Task: estimate the r2SCAN-D4//ωB97X-V result for gaseous Ru(cymene) (cymene: p-cymene) (remark: the singlet is spin-contaminated, so the true gap may be twice this).
Answer: singlet energy relative to the triplet 36.2 kJ/mol